Calculated properties

gas-phase DI channel e⁻ + MoHCl3 → 2e⁻ + MoCl3⁺ + H by PBE0-D3(BJ)//ωB97X-D3(BJ) (remark: not checked against measurements) → thermodynamic threshold energy at 0 K 11.29 eV
α-cristobalite SiO2(101) with 4.9 single silanols per nm², reaction O-Hf(OMe)3* + H2O + H2O → O-Hf(OH)(OMe)2* + MeOH + H2O (co-reactant's ligand exchange; following O-H* + Hf(OMe)4 → O-Hf(OMe)3* + MeOH; the grafted Hf is bonded to one O and one OH of the surface), 1.63 nm² cell by transition-state theory on rev-vdW-DF2//r²SCAN+rVV10 (remark: r2SCAN+rVV10 missed its lab check on barriers; a lower path may exist; the products lie above the transition state) → log k (base 10, s⁻¹) referenced to the adsorbed state, T = 100 °C 8.3, log k (base 10, s⁻¹) referenced to the adsorbed state, T = 200 °C 9.3, log k (base 10, s⁻¹) referenced to the adsorbed state, T = 300 °C 9.9, log k (base 10, s⁻¹) referenced to the adsorbed state, T = 400 °C 10.4